Calculated properties

At the LAK ΔSCF on r²SCAN geometries level, an O atom (of a hydroxyl; neighbours Zn at 2.04 Å (which has 4 O), Zn at 2.06 Å (4 O), In at 2.47 Å (6 O); H at 0.989 Å; 0.99 Å from the defect) at interstitial H (charge +1; as a hydroxyl; nearest metals Zn at 2.4 Å, Zn at 2.4 Å, Zn at 2.5 Å, In at 2.7 Å and Zn at 2.7 Å) in amorphous In-Zn oxide (In:Zn = 1:5) (remark: a learned potential made the glass; without the cell's charged background, about 0.2 eV higher per unit of positive charge) shows a core-level O 1s binding-energy shift (relative to its element's mean in the defect-free film) of 1.31 eV.

According to RPBE, tetragonal silica (P41212) (α-cristobalite structure, in tension along [110], other stresses relaxed) (remark: past the first instability in r2SCAN) has a true tensile stress (at 32.5% tensile strain) of 37.2 GPa, a true tensile stress (at 35% tensile strain) of 40.9 GPa, a true tensile stress (at 37.5% tensile strain) of 44.6 GPa, a true tensile stress (at 40% tensile strain) of 48.1 GPa, a true tensile stress (at 42.5% tensile strain) of 51.4 GPa and a true tensile stress (at 45% tensile strain) of 54.2 GPa.